Calculated properties

ZnCl2/Ru(0001) adsorption system | detailed balance with unit sticking on rev-vdW-DF2 (remark: this method missed its lab check on binding energies; some starts fell apart, so it may be short-lived) | log₁₀ of the desorption rate coefficient in s⁻¹ at 200 °C -5.0 | log₁₀ of the desorption rate coefficient in s⁻¹ at 300 °C -1.5 | log₁₀ of the desorption rate coefficient in s⁻¹ at 400 °C 0.9
N2H4 adsorbate on an ε-TaN(10-11) slab with N termination | detailed balance with unit sticking on rev-vdW-DF2 (remark: this method missed its lab check on binding energies) | log₁₀ of the desorption rate coefficient in s⁻¹ at 200 °C -3.4 | log₁₀ of the desorption rate coefficient in s⁻¹ at 300 °C 0.2 | log₁₀ of the desorption rate coefficient in s⁻¹ at 400 °C 2.7
chd adsorbed on Al-terminated γ-TiAl(110), chd: 1,3-cyclohexadiene | detailed balance with unit sticking on rev-vdW-DF2 (remark: this method missed its lab check on binding energies) | log₁₀ of the desorption rate coefficient in s⁻¹ at 200 °C 9.7 | log₁₀ of the desorption rate coefficient in s⁻¹ at 300 °C 10.7 | log₁₀ of the desorption rate coefficient in s⁻¹ at 400 °C 11.4
Rh(CH2CHCH2)(CO)2 adsorbed on Rh(111) | detailed balance with unit sticking on r2SCAN+rVV10//rev-vdW-DF2 (remark: the same calculation in rev-vdW-DF2 missed its lab check on binding energies; the slab's lower magnetic state isn't used) | log₁₀ of the desorption rate coefficient in s⁻¹ at 200 °C -21.2 | log₁₀ of the desorption rate coefficient in s⁻¹ at 300 °C -14.3 | log₁₀ of the desorption rate coefficient in s⁻¹ at 400 °C -9.5
MoCl5/Mo(110) adsorption system | detailed balance with unit sticking on r2SCAN+rVV10//rev-vdW-DF2 (remark: the same calculation in rev-vdW-DF2 missed its lab check on binding energies; some starts fell apart, so it may be short-lived) | log₁₀ of the desorption rate coefficient in s⁻¹ at 200 °C -55.1 | log₁₀ of the desorption rate coefficient in s⁻¹ at 300 °C -42.4 | log₁₀ of the desorption rate coefficient in s⁻¹ at 400 °C -33.4
Ru(CO)4 adsorption on Ru/Si-terminated CsCl-type RuSi(110) | detailed balance with unit sticking on r2SCAN+rVV10//rev-vdW-DF2 (remark: the same calculation in rev-vdW-DF2 missed its lab check on binding energies) | log₁₀ of the desorption rate coefficient in s⁻¹ at 200 °C -20.6 | log₁₀ of the desorption rate coefficient in s⁻¹ at 300 °C -13.9 | log₁₀ of the desorption rate coefficient in s⁻¹ at 400 °C -9.2
SiI3N(CH3)2 on Si-terminated tetragonal MoSi2(112) | detailed balance with unit sticking on rev-vdW-DF2 (remark: this method missed its lab check on binding energies) | log₁₀ of the desorption rate coefficient in s⁻¹ at 200 °C 7.4 | log₁₀ of the desorption rate coefficient in s⁻¹ at 300 °C 9.4 | log₁₀ of the desorption rate coefficient in s⁻¹ at 400 °C 10.8
Ru(tmm)(CO)3 adsorbed on Al-terminated RuAl(100), tmm: trimethylenemethane | detailed balance with unit sticking on rev-vdW-DF2 (remark: this method missed its lab check on binding energies) | log₁₀ of the desorption rate coefficient in s⁻¹ at 200 °C 1.8 | log₁₀ of the desorption rate coefficient in s⁻¹ at 300 °C 4.6 | log₁₀ of the desorption rate coefficient in s⁻¹ at 400 °C 6.5